formula & symmetry & theory & shear elastic modulus [GPa] & Young's modulus E [GPa] \\
\hline
Cu$_7$MgRh$_6$O$_{14}$ & R-3 & DFT-r2SCAN & 46 & 126 \\